Simulation summary

| Compound | System | Functional | Remark | Interlayer spacing between cation layers 1 and 2 (numbered from the surface, averaged over both faces) [Å] | Interlayer spacing between cation layers 2 and 3 (numbered from the surface, averaged over both faces) [Å] | Interlayer spacing between cation layers 3 and 4 (numbered from the surface, averaged over both faces) [Å] | Interlayer spacing between cation layers 4 and 5 (numbered from the surface, averaged over both faces) [Å] | Interlayer spacing between cation layers 5 and 6 (numbered from the surface, averaged over both faces) [Å] | Interlayer spacing between cation layers 6 and 7 (numbered from the surface, averaged over both faces) [Å] |
|---|---|---|---|---|---|---|---|---|---|
| substrate-free Hf0.5Zr0.5O2 film 12 cation layers thick, cut parallel to the (201) plane of the antipolar Pbca crystal | 10.0 x 5.2 x 5.1 Å reference cell for hkl, interleaved Hf and Zr planes, uncovered surfaces | r2SCAN+rVV10 | not checked against measurements | 1.680 | 1.781 | 1.787 | 1.777 | 1.771 | 1.789 |